Simulation summary

Task: estimate the rev-vdW-DF2//r2SCAN+rVV10 result for the reaction Hf(NMe2)4 → C8H23HfN4* + H* (by C-H scission; Hf(NMe2)4 = tetrakis(dimethylamido)hafnium) at a full inhibitor layer of methanesulfonic acid (bound by MeSO3H → CH3SO3* + ½ H2; 6.1 per nm²), less one molecule per cell, on clean tungsten (110) surface (1.48 nm² surface unit cell) (remark: not checked against measurements; a lower path may exist; an unconfirmed saddle; the inhibitors move aside, over an unknown barrier).
Answer: E_TS relative to the separated reactants 1.15 eV and TS energy on the inhibited surface relative to that on the uninhibited surface, each at its best site 4.19 eV

Q: What does ωB97M-V/SMD//B3LYP-D4 give for the third transition state in the aqueous cleavage of the Si-N bond of Si(OH)3-NH2 (a cluster model of silicon nitride) by water (4 further explicit waters, in pure water, associative path; at this point: Si-N breaks)?
A: The Si-N WBO (bond to leaving group) is 0.13, the q_IAO(central Si) is 1.91 e and the net atomic charge of the leaving N from IAO population analysis is -0.83 e.

Task: estimate the HSE06-D3(BJ)//r2SCAN+rVV10 with a ωB97M-V cluster correction result for the etch step (*Ge)3GeCl + H(g) → (*Ge)2GeHCl + *Ge• (H• breaking the Ge-Ge back bond) on (111) surface of germanium with one Cl atop every top-layer Ge atom (surface unit cell of 1.25 nm²) (remark: r2SCAN+rVV10 missed its lab check on barriers; its electronic state is in doubt; semilocal DFT tends to lower or remove radicals' barriers; the saddle may be that of another motion).
Answer: reverse activation barrier, E_a,rev 0.91 eV

Task: estimate the r²SCAN result for a Zn atom (bonded to 4 O; 3.64 Å from the defect) at interstitial H (charge -1; as H on metal; nearest metals Zn at 1.6 Å, In at 2.0 Å, Zn at 2.8 Å, Zn at 3.5 Å and Zn at 3.6 Å) in amorphous In-Ga-Zn oxide (In:Ga:Zn = 2:1:2) (remark: not checked against measurements; a learned potential made the glass; usually not the lowest form at this charge; without the cell's charged background, about 0.2 eV higher per unit of positive charge; with the core hole its sign may differ).
Answer: initial-state zinc 1s core-electron binding energy minus its mean value in the film without defects -0.03 eV and defect-induced initial-state shift in the Zn 1s binding energy of the same atom -0.14 eV

Q: What does HSE06 give for Cu at an interstitial site in C-type yttrium(III) oxide (remark: a lower state may be missing; the carriers may be the host's own; a charge may not be stable; a further charge may be stable; this method missed its lab check)?
A: The highest stable charge state is 3 e.

Task: estimate the HSE06 ΔSCF on r2SCAN+rVV10 geometries result for an N atom (in C8H21HfN2; bonded to 2 C and Hf; one of 2 alike) of the adsorbed product of the step O-Hf(NEt2)3* → O-HfH(NEt2)2* + EtN=CHMe (earlier: Hf(NEt2)4 binds at O-H and loses NEt2 as HNEt2) on OH-terminated α-cristobalite SiO2(101) bearing 4.9 single Si–OH groups per square nanometer (coverage = 0.61/nm2) (remark: its lab check passed, but had no case like this; the product may have lower forms).
Answer: BE(N 1s) relative to E_vac of the surface prior to adsorption (single-line experimental calibration) 402.69 eV

Q: What does BEEF-vdW on rescaled rev-vdW-DF2 geometries give for subsurface interstitial N under the Mo(110) surface (1.8 N atoms/nm², most stable site up to 2.15 Å deep) (remark: the same calculation in rev-vdW-DF2 missed its lab check on pure metals)?
A: The energy change on absorbing one nitrogen atom from NH3 gas, leaving 3/2 H2 in the gas phase (negative if energy is released) is 0.98 eV and the energy relative to the adsorbed state N* is 1.83 eV.

Q: What does PBE0-D3(BJ)//ωB97X-D3(BJ) give for the gas-phase ligand exchange IrH(CO)4 + Al(CH3)3 → Ir(CH3)(CO)4 + AlH(CH3)2 (remark: not checked against measurements)?
A: The Δ_rH(298 K) is 75.9 kJ mol⁻¹.

Task: estimate the r2SCAN-D4/SMD//B3LYP-D4 result for Si–O bond cleavage in SiF3-OSi(OH)3 (a cluster model of SiO2) by H2F3⁻ in aqueous solution (3 additional explicit water molecules, 1 M etchant, associative mechanism) (remark: this method missed its lab check; in ωB97M-V/SMD it lies below a neighboring minimum, so is no barrier from that side).
Answer: ΔG‡ for H transfer via TS3 measured from the separated reactants at 25 °C -43.7 kJ mol⁻¹

Task: estimate the r²SCAN result for sulfur-doped InAs (F-43m) with a dopant concentration of 6.6×10²⁰ atoms/cm³ (3.7% of the arsenic replaced) (periodic impurity array (q = 0), undoped r2SCAN+rVV10 latt. params., w/o SOC) (remark: not checked against measurements).
Answer: free electrons per dopant 1

Q: What does HSE06 give for wurtzite-type GaN doped with beryllium on 8.33% of the cation sites and oxygen on 8.33% of the anion sites (no applied stress, one SQS realization with cell contents Ga44Be4N44O4) (remark: not checked against measurements)?
A: The k_t^2 is 2.7 %.

Q: What does r2SCAN with semicore states give for a Ga atom (bonded to 4 O at 1.79 to 1.87 Å) in low-density a-InGaZnO4 (ρ = 4.75 g/cm³) (pristine, quenched model 4) (remark: such values missed their lab check; a learned potential made the glass; the sign means little, as η is near 1)?
A: The gallium-71 quadrupolar coupling C_Q is -17.8 MHz.

Q: What does r2SCAN+rVV10//rev-vdW-DF2 give for the reaction cod* + O* → cyclo[CCH2CH2CHCHCH2CH2CH]* + OH* on Ru(0001) (cod: 1,5-cyclooctadiene) (remark: not checked against measurements)?
A: The reaction energy for separately adsorbed reactants and products is 0.33 eV.

Q: What does HISS give for self-trapped holes (peroxide, charge state +2) in amorphous In-Zn-O (In:Zn = 1:2) (mean value for sites at the upper edge of the valence band) (remark: a learned potential made the glass; not checked against measurements, and a related check on crystals missed)?
A: The trap depth E_c − E_t (2+/0) is 1.87 eV and the trap level E_t − E_v (2+/0) is 1.07 eV.

Q: What does TASK on r2SCAN+rVV10 geometries give for a shorted capacitor of wurtzite AlN (0001) between Al(001) electrodes (8 cation planes thick, fcc Al strained to fit the film, abrupt single-domain model) (remark: not checked against measurements; an electrode reconstructed)?
A: The through-thickness electric field in the film (positive along P, negative against it) is 0.6 MV/cm.

Task: estimate the rev-vdW-DF2 result for SiFCH3 on the mixed silicon/titanium-terminated Ti5Si3 (0001) surface (remark: this method missed its lab check; the program warned about an electronic state).
Answer: formation energy (gas-phase reference states: CH4, SiH4, HF, H2) -2.34 eV

Task: estimate the PBEsol ΔSCF on r2SCAN+rVV10 geometries result for a Cl atom (bonded to Hf of the surface) of reacted Si(nPr)Cl3 (split into C3H7Cl2Si (on O) and Cl (on Hf)) on OH-terminated amorphous HfO2 (6.7 OH nm⁻²) (coverage = 0.84/nm2) (remark: its lab check passed, but had no case like this; one small patch, and a learned potential made the glass; other products may be lower).
Answer: BE(Cl 2p3/2) relative to E_vac of the surface prior to adsorption (single-line experimental calibration) 202.80 eV

Q: What does HSE06-D3(BJ)//r2SCAN+rVV10 give for the reaction N-[C2H6ClSi]* + MoO2Cl2 → N-MoOCl2(O[C2H6ClSi])* at a full inhibitor layer of dichlorodimethylsilane (bound by SiMe2Cl2 + H* → SiC2H6Cl* + HCl; 2.6 per nm²) on amorphous Si3N4 with 4.3 NH2 and 4.3 NH per nm² (1.16 nm² cell) (remark: not checked against measurements; its edge-sharing tetrahedra may be unusually reactive; one patch of a glass that a learned potential made; the slab has a lower form)?
A: The reaction energy with the products still adsorbed, referenced to the separated reactants is -0.69 eV.

Task: estimate the HSE06 result for an O vacancy with added H near the interface of HfO2/SiO2 on Si0.75Ge0.25(001) strained to Si (in amorphous SiO2, 0.1 Å from interface 1, where SiO2 meets the top (001) surface of Si0.75Ge0.25) (remark: one site in one model; not checked against measurements).
Answer: binding energy (positive if bound) relative to interstitial H 6.6 Å into the Si0.75Ge0.25 (Fermi level at the VBM of Si0.75Ge0.25) 0.77 eV, binding energy (positive if bound) relative to interstitial H 6.6 Å into the Si0.75Ge0.25 (Fermi level at mid-gap of Si0.75Ge0.25) 0.77 eV and binding energy (positive if bound) relative to interstitial H 6.6 Å into the Si0.75Ge0.25 (Fermi level at the CBM of Si0.75Ge0.25) 0.55 eV

Q: What does rev-vdW-DF2 give for an adlayer of vtms on Al-terminated θ-CuAl2(001) (1.83 nm² cell, vtms: vinyltrimethylsilane, SiC5H12) (remark: not checked against measurements)?
A: The average E_ads at 0.5 adsorbates/nm², negative for exothermic adsorption is -1.46 eV, the average E_ads at 1.1 adsorbates/nm², negative for exothermic adsorption is -1.50 eV, the average E_ads at 1.6 adsorbates/nm², negative for exothermic adsorption is -1.53 eV, the average E_ads at 2.2 adsorbates/nm², negative for exothermic adsorption is -1.53 eV and the average E_ads at 2.7 adsorbates/nm², negative for exothermic adsorption is -1.49 eV.

Task: estimate the RPBE//rev-vdW-DF2 result for the reaction 2 Co(CH2CHCH2)(CO)3(g) + 9 AlH3(N(CH3)3)(g) → Co2Al9(s) + 9 N(CH3)3(g) + 2 CH3CHCH2(g) + 6 CO(g) + 25/2 H2(g) (remark: this method missed its lab check, putting depositions too far uphill).
Answer: electronic contribution to the reaction energy -2.13 eV, Gibbs reaction energy at 200 °C, all gases at 1 bar each -13.92 eV, Gibbs reaction energy at 300 °C, all gases at 1 bar each -16.22 eV and Gibbs reaction energy at 400 °C, all gases at 1 bar each -18.52 eV

Task: estimate the r2SCAN-D4/SMD//B3LYP-D4 result for the aqueous cleavage of the B-O bond of [B(OH)3-OSiH3]⁻ (a cluster model of borosilicate glass) by HF with H3O⁺ (3 further explicit waters, etchant at 1 mol/L, its parts already together, dissociative path) (remark: this method missed its lab check; the change with temperature is unreliable).
Answer: log10 of the pseudo-first-order Eyring rate constant per bond in s⁻¹ at 80 °C and 1 mol/L preassociated etchant 8.5

Q: What does LAK on r2SCAN geometries give for a Ga atom (bonded to 5 O at 1.90 to 2.04 Å) in a-In-Ga-O (cation ratio In:Ga = 2:1) (pristine, quenched model 2) (remark: such values missed their lab check; a learned potential made the glass)?
A: The gallium-71 quadrupolar coupling C_Q is 19.3 MHz.

Task: estimate the HSE06 on r2SCAN geometries result for an In atom (bonded to 5 O at 2.04 to 2.24 Å) in a-In-Ga-O (cation ratio In:Ga = 1:1) (pristine, quenched model 2) (remark: such values missed their lab check, which had only other elements; a learned potential made the glass).
Answer: ¹¹⁵In NQCC (C_Q) -235 MHz

Q: What does HSE06 give for Ru at an interstitial site in c-silicon (charge +1, spin 1/2, about D2d symmetry, nucleus: Si with 4 Si at 2.35 to 2.37 Å, 4.51 Å from the atom with the most spin, mean of 8 alike)?
A: The local spin population from Voronoi analysis is 0.002 electrons.

Task: estimate the rev-vdW-DF2 result for SiCl2OCH3* on Si-terminated TaSi2(10-12).
Answer: net Bader charge of the adsorbate -0.66 e, work function shift on adsorption at 1 adsorbate per 1.53 nm² -0.17 eV and highest adsorbate normal-mode frequency (harmonic approximation) 3066 cm-1

Task: estimate the GGA-PBEsol result for an uncharged 180° domain wall in an NbOI2-type monolayer of NbOBr2 (started within a pair of chains, two walls per 2 cells) (remark: not checked against measurements; the wall may be at a saddle, and functionals differ widely).
Answer: domain wall formation energy (< 0 when stripe domains are lower in energy) 0.72 meV/Å and polar displacement ratio u_max/u_0 (peak between walls over uniform layer) 0.95

Q: What does ωB97M-V/SMD//B3LYP-D4 give for the aqueous reaction of H3PO4 with Sn(OH)3-NHSn(OH)3 (a model cluster for the oxidised surface of tin nitride) that breaks the Sn–N bond (1 M etchant, 3 more waters treated explicitly, bond from the metal to the incoming group forms first) (remark: this method missed its lab check; no saddle was found, so a constrained structure stands in for it; includes the metal's uptake of water; the metal may hold too few waters; forms with a further bridge, which can be much lower, were left out)?
A: The second-step (Sn–N bond scission) transition-state electronic energy relative to the reactants at infinite separation is -149.3 kJ mol⁻¹.

Q: What does r2SCAN+rVV10 give for polar orthorhombic (Pca21) Hf0.5Zr0.5O2 with Ce on 12.5% of the cation sites ((111) film at +2% biaxial strain, one quasi-random Hf14Zr14Ce4O64 cell)?
A: The average transverse effective charge Z*_T of Ce is 5.49 e, the average transverse effective charge Z*_T of Hf is 5.31 e, the average transverse effective charge Z*_T of Zr is 5.38 e and the average transverse effective charge Z*_T of O is -2.68 e.

Q: What does ωB97M-V/C-PCM//B3LYP-D4 give for the aqueous GeF3-OSiH3 + HCl reaction (Ge–O cleavage, SiGe oxide cluster model) (associative reaction path, 1 M etchant as a preformed complex, 3 added explicit waters) (remark: this method missed its lab check)?
A: The maximum Gibbs energy rise from the reactants or any minimum to a later transition state at 25 °C is 45.6 kJ mol⁻¹ and the log10 of the pseudo-first-order Eyring rate constant per bond in s⁻¹ at 25 °C and 1 mol/L preassociated etchant is 4.8.

Q: What does rev-vdW-DF2 give for a single Ta adatom on monolayer WS2 (unreacted with the surface) (remark: the same calculation in r2SCAN+rVV10 missed its lab check)?
A: The −E_ads, relative to the free atom (positive for stable adsorption) is 2.24 eV.

Q: What does GGA-PBEsol give for polar orthorhombic (Pca21) HfO2 with Gd on 3.12% of the cation sites and F on 1.56% of the anion sites (fully relaxed, one Hf31GdO63F special quasirandom structure (SQS), single-domain, x_1 along the long axis and x_3 along P, with P referenced to fluorite) (remark: not checked against measurements)?
A: The elastic constant C44 is 89 GPa, the elastic constant C55 is 89 GPa and the elastic constant C66 is 129 GPa.